{"formula": "CAN-SiO2 (360 K, 8 bar)", "case": "N2 containing 5% Cl2, depressurized to 0.02 bar", "xc": "PBE-D4", "working capacity Δq [mmol/g]": 0.252}